Calculated properties

compound	symmetry	case	functional	remark	result
CoRuTa	P6$_{3}$/mmc	at 9 gigapascals	PET-OMat-S (machine-learned potential)	without LO-TO splitting	highest phonon wavenumber at q = 0 (without LO–TO splitting) 265 cm⁻¹
Ru2Pt	P-6m2	-	r2SCAN meta-GGA	-	density 15.57 g/cm3; mean nearest-neighbor separation 2.662 Å; lattice parameter a 2.725 Å; cell parameter along the c axis 13.17 Å; ⟨d⟩ from the Pt site to its 12 NNs 2.739 Å
Cd$_{8}$S$_{3}$SeTe$_{4}$	P3m1	-	EV93	-	hole effective mass m$_{h}$* harmonically averaged over directions 0.312 mₑ
PtSSe$_{3}$V	Pm	-	rVV10	-	ΔH$_{f}$ -0.5 eV/atom
Ca$_{3}$Cl$_{3}$SSe$_{2}$Tl$_{3}$	Cm	-	r²SCAN+rVV10	-	hole effective mass m$_{h}$* harmonically averaged over directions 0.733 mₑ; largest normal-mode wavenumber at the simulation cell's Brillouin-zone center 245.0 cm⁻¹; energy of mixing ΔE$_{mix}$ (reference states: CaTlSeCl and CaTlSCl, both in space group R3m) -0.271 meV atom⁻¹
Br$_{6}$CaRbSb	P312	-	DFT-LDA	doubtful: it relaxed to a cell whose proportions differ from the given one's by over 8%; without LO-TO splitting	highest phonon wavenumber at q = 0 (without LO–TO splitting) 229 cm⁻¹
SnI2	P3m1	-	r²SCAN+rVV10	-	cell volume per atom 41 Å^3/atom
B$_{2}$La$_{2}$NiPtRh$_{4}$	I4/mmm	-	DFT (PBEsol)	-	ΔH$_{f}$ -0.7 eV/atom
Ge$_{2}$MoSi$_{2}$Ta	Amm2	-	r2SCAN meta-GGA	-	DOS near E$_{F}$ (about ±0.2 eV) 0.263 states/eV per atom
LaLiS$_{2}$	R3m	-	LDA+SOC	doubtful	effective mass of electrons 1.10 mₑ
As$_{4}$Ga$_{2}$In$_{3}$P	R3m	-	PET-OMAD-S (machine-learned potential)	-	ΔH$_{f}$ -0.2 eV/atom
Ba$_{2}$La$_{4}$O$_{7}$S	R3m	(0001) plane strained biaxially by +3%	PET-OMAD-S+D3(BJ) (machine-learned potential)	-	strain energy 9.035 meV atom⁻¹; avg. in-plane stress (+ = tension) 2.452 GPa
ZrTi2Pd3Si3	P3m1	-	PET-OMat-S (machine-learned potential)	without LO-TO splitting	highest phonon wavenumber at q = 0 (without LO–TO splitting) 310 cm⁻¹
Li$_{3}$PSe$_{4}$	Pmn2$_{1}$	at 1.5 gigapascals	r2SCAN meta-GGA	without LO-TO splitting	highest phonon wavenumber at q = 0 (without LO–TO splitting) 458 cm⁻¹
Ga2AlN3	P3m1	+2% uniaxial strain along [0001]	r2SCAN meta-GGA	-	mean strain normal to the load axis -0.311 %
ordered Li$_{3}$Sb$_{0.75}$As$_{0.25}$	Pm$\bar{3}$m	-	PET-OMat-S+D3(BJ) (machine-learned potential)	-	ΔH$_{f}$ -0.7 eV/atom
CsMgNaSe$_{2}$	I$\bar{4}$m2	-	PET-OMAD-S (machine-learned potential)	-	isotropic shear modulus μ (Hill approximation) 11.70 GPa; aggregate Young's modulus Y (VRH) 29.40 GPa; stiffness matrix element C11 45.86 GPa; stiffness matrix element C12 11.62 GPa; stiffness matrix element C13 9.21 GPa; stiffness matrix element C33 32.07 GPa
Ag$_{5}$Zn	P$\bar{6}$m2	-	PET-MAD-S 1.6 (machine-learned potential)	-	bulk modulus 84 GPa
CuInY	C2/m	-	r²SCAN+rVV10	-	cell volume per atom 21 Å^3/atom
β-Cu$_{3}$Ti	-	uniaxially strained by -0.5% along [100]	r2SCAN meta-GGA	-	DOS near E$_{F}$ (about ±0.2 eV) 0.615 states/eV per atom; strain energy 0.231 meV atom⁻¹; uniaxial stress (tension positive) -1.250 GPa
Ba$_{3}$CdO$_{4}$	Cmmm	keeping the Ba$_{3}$SrO$_{4}$ lattice	r2SCAN meta-GGA	without LO-TO splitting	highest phonon wavenumber at q = 0 (without LO–TO splitting) 412 cm⁻¹
Ta3V2	Fmmm	-	DFT (PBEsol)	-	DOS near E$_{F}$ (about ±0.4 eV) 1.503 states/eV per atom
Cu3VSSe3	R3m	-	PBEsol+U	-	hole effective mass m$_{h}$* harmonically averaged over directions 0.568 mₑ
Hf5Mo	Cmmm	-	SevenNet-0 (machine-learned potential)	-	cell volume per atom 21 Å^3/atom
Hg$_{2}$PbS$_{4}$Zn	I$\bar{4}$2m	-	DFT (PBEsol)	-	stiffness matrix element C33 55.60 GPa; stiffness matrix element C44 11.83 GPa; largest normal-mode wavenumber at the simulation cell's Brillouin-zone center 296.3 cm⁻¹; energy of mixing ΔE$_{mix}$ (reference states: PbHg$_{3}$S$_{4}$ and PbZn$_{3}$S$_{4}$, both in space group I$\bar{4}$2m) -10.05 meV atom⁻¹; VRH Poisson's ratio 0.432; aggregate compressional wave velocity V$_{P}$ 3.187 km/s
CsRbGa2O4	I-4	-	DFT (PBEsol)	-	effective mass of electrons 0.35 mₑ
BaNi$_{3}$	R$\bar{3}$m	uniaxially strained by +1% along [0001]	OFR2	-	DOS near E$_{F}$ (about ±0.2 eV) 0.886 states/eV per atom; Fermi velocity averaged over the Fermi surface 2.895 10⁵ m/s; strain energy 0.543 meV atom⁻¹; uniaxial stress (tension positive) 1.250 GPa
ordered Mg$_{0.8}$Hg$_{0.2}$O	C2/m	-	AM05	-	hole effective mass m$_{h}$* harmonically averaged over directions 2.333 mₑ
SnSi3	P3m1	-3% uniaxial strain along [0001], other dimensions held	DFT (PBEsol)	-	strain energy 11.56 meV atom⁻¹; uniaxial stress (tension positive) -5.411 GPa
BaBiCaO$_{6}$Sb	R3	-	AFQMC	-	cohesive energy per atom 4.775 eV/atom
HfP$_{2}$V$_{3}$	I4mm	-	DFT-LDA	-	cell volume per atom 13 Å^3/atom
CaMg$_{2}$O$_{4}$Zn	Pmm2	-	HSE06 hybrid DFT	-	theoretical band-gap energy 4.2 eV